Calculated properties

- Na2SO3 (P-3): HSE06+D3 a-axis lattice constant 5.396 Å, c-axis lattice parameter 5.941 Å; vs observed: a = 5.451, c = 6.152 Å (hexagonal)